DFT results

Compound; Symmetry; Theory; Result
Sm₂Cu(SO₄)₂(TeO₃)₂; P1̄; r²SCAN+U; average copper spin moment with its induced spin polarisation included 1 μB
Al2VBr8; C2/m; r²SCAN+U+rVV10; average vanadium spin moment with its induced spin polarisation included 3 μB
Sr₂TiVO₆; C2/m; r²SCAN+U; average vanadium spin moment with its induced spin polarisation included 1 μB
C26H28CoN6O8; P-1; r²SCAN+rVV10; average cobalt spin moment with its induced spin polarisation included 3 μB
ScCrTaO6; P42nm; r²SCAN+U; average chromium spin moment with its induced spin polarisation included 2 μB
AlVWO₆; P3̄1c; r²SCAN+U; average vanadium spin moment with its induced spin polarisation included 2 μB
MgMnP₂O₇; C2; r²SCAN+U; average manganese spin moment with its induced spin polarisation included 5 μB
MnBr₂; R3̄m; r²SCAN+U+rVV10; average manganese spin moment with its induced spin polarisation included 5 μB
Sr₂NiCoO₆; I4/mmm; r2SCAN meta-GGA; average cobalt spin moment with its induced spin polarisation included 4.08 μB
CaIrF₆; C2/m; r2SCAN meta-GGA; average iridium spin moment with its induced spin polarisation included 1 μB
Tl₂MnSnTe₄; I4̄2m; r²SCAN+rVV10; average manganese spin moment with its induced spin polarisation included 5 μB
MgPdIr₂O₆; Cmmm; r2SCAN meta-GGA; average iridium spin moment with its induced spin polarisation included 0.84 μB
SrNb(PO₄)₂; C2/m; r2SCAN meta-GGA; average niobium spin moment with its induced spin polarisation included 1 μB
Ba₂NiRuO₆; Fm3̄m; r2SCAN meta-GGA; "average nickel spin moment with its induced spin polarisation included 1.98 μB; average ruthenium spin moment with its induced spin polarisation included 2 μB"
V₂WS₆; C2/m; r2SCAN meta-GGA; average vanadium spin moment with its induced spin polarisation included 0.76 μB
LaFeRhGe2; I-4m2; r2SCAN meta-GGA; average iron spin moment with its induced spin polarisation included 3.14 μB
RbCrSnO₄; Pm; r²SCAN+U; average chromium spin moment with its induced spin polarisation included 3 μB
CsCrP₂Se₂S₅; C2; r²SCAN+rVV10; average chromium spin moment with its induced spin polarisation included 3 μB
RuBr₃; P6₃/mcm; r2SCAN meta-GGA; average ruthenium spin moment with its induced spin polarisation included 0.25 μB
Tl₃PbNi₂F₉; P3̄m1; r²SCAN+U; average nickel spin moment with its induced spin polarisation included 2 μB
Li2Ag3OsO6; C2/m; r2SCAN meta-GGA; average osmium spin moment with its induced spin polarisation included 0.72 μB
BaPaMoO6; P-31c; r2SCAN meta-GGA; average molybdenum spin moment with its induced spin polarisation included 1 μB
MgZr₃Mn₂; P4/mmm; r2SCAN meta-GGA; average manganese spin moment with its induced spin polarisation included 2.61 μB
Ca₂Rh₂O₇; Fd3̄m; r2SCAN meta-GGA; average rhodium spin moment with its induced spin polarisation included 2 μB